Simulation summary

LiBaGaBi<sub>2</sub> (I-4m2) was studied in PBEsol+D3(BJ), where its density of states within about 0.2 eV of the Fermi level equals 0.138 states/eV per atom. Within LDA, TiSn<sub>2</sub>Se<sub>6</sub> (P-31m) (using the TiSn<sub>2</sub>S<sub>6</sub> cell parameters) is found to have a density of states within about 0.2 eV of the Fermi level of 0.428 states/eV per atom. Within HSE06, SrRu<sub>2</sub>GeAs (I4mm) is found to have a density of states within about 0.2 eV of the Fermi level of 0.371 states/eV per atom, a shear modulus (Hill average) of 67.88 GPa, a Young's modulus (Hill average) of 162.9 GPa, an elastic constant C11 of 228.9 GPa, an elastic constant C12 of 65.71 GPa and an elastic constant C13 of 44.81 GPa. SrAuSb (P-6m2) (-1.6% uniaxial deformation along [11-20]) was studied in BEEF-vdW, where its density of states within about 0.2 eV of the Fermi level equals 0.136 states/eV per atom, its energy relative to the unstrained cell equals 2.009 meV/atom and its uniaxial stress, positive in tension equals -1.302 GPa. MoCuPt (I4mm) was studied in OFR2, where its density of states within about 0.2 eV of the Fermi level equals 0.497 states/eV per atom and its mean Fermi velocity equals 4.976 10⁵ m/s. Within BEEF-vdW, CoNiB<sub>2</sub> (Amm2) (under 8 GPa pressure) is found to have a density of states within about 0.2 eV of the Fermi level of 0.510 states/eV per atom, a mean Fermi velocity of 3.317 10⁵ m/s, a Drude plasma energy (mean over directions) of 4.845 eV and a resistivity times mean free path, ρλ (mean over directions) of 8.132 10⁻¹⁶ Ω m². Within r²SCAN, SrFeF<sub>6</sub> (R-3) (remark: doubtful: two programs disagree under PBEsol) is found to have a density of states within about 0.2 eV of the Fermi level of 0.653 states/eV per atom, a spin polarisation near the Fermi level of 100 % and a largest spin moment on one atom of 3.391 μB. tetragonal Rh2Ru4MoTa (No. 123) was studied in PBEsol, where its density of states within about 0.2 eV of the Fermi level equals 0.868 states/eV per atom, its shear modulus (Hill average) equals 166.9 GPa, its Young's modulus (Hill average) equals 424.2 GPa, its elastic constant C11 equals 560.1 GPa, its elastic constant C12 equals 128.8 GPa and its elastic constant C13 equals 239.4 GPa.